Simulation summary

With HSE06 hybrid DFT, we obtain for the neutral Si_Hf defect in HfSiC₂ (#26) (pure-element reservoirs, 32-atom supercell) a formation energy E_f of 1.29 eV.
With r2SCAN+SOC, we obtain for a neutral Ge vacancy (site 5 of 9) in SnGe9Si6 (R3m) (48-atom cell, from the pure elements) (remark: doubtful: it includes the strain energy of another functional's geometry) a formation energy E_f of 2.94 eV.
Calculations on the neutral Vac_Ga defect (site 3 of 3) in Sr₂Zn₃Ga₄Si (#115) (pure-element reservoirs, 30-atom supercell) with HSE06 hybrid DFT (remark: doubtful: it includes the strain energy of another functional's geometry) yield a formation energy E_f of 0.96 eV.
With HSE06+D3(BJ), we obtain for the neutral Sb_Se defect (site 1 of 4) in Sb₆S₂Se₄Te₃ (#1) (pure-element reservoirs, 30-atom supercell) (remark: doubtful: it includes the strain energy of another functional's geometry) a formation energy E_f of 0.80 eV.